monoclinic Zn$_{4}$SiGe$_{3}$O$_{12}$ (#8), +3% biaxial strain in the (010) plane by rigid-ion Morse (force field) -> volume 14.1 Å³/atom
CaLa2O4 (Cmcm) by SevenNet-l3i5 (machine-learned potential) -> volume 16.8 Å³/atom
monoclinic Zn$_{2}$Sb$_{2}$O$_{7}$ (#12) by DFT-r2SCAN -> volume 14.2 Å³/atom
monoclinic Ag$_{2}$ZnGa$_{2}$S$_{5}$ (#8), -1.5% biaxial strain in the (001) plane by DFT-r2SCAN -> volume 20.8 Å³/atom